[PBEsol] TaVO5 [Pnma, No. 62], substitutional lead on the vanadium site (Pb_V), 1 in every 4 substituted: net spin moment of the cell = 1 μB, largest spin moment on one atom = 0.434 μB